Calculated properties

Q: What does rVV10 give for bromine at the chlorine position (Br_Cl) in Hg3As2Cl2 in P-1, no. 2 (1/10 substitution)?
A: The substitution energy is 0.14 eV.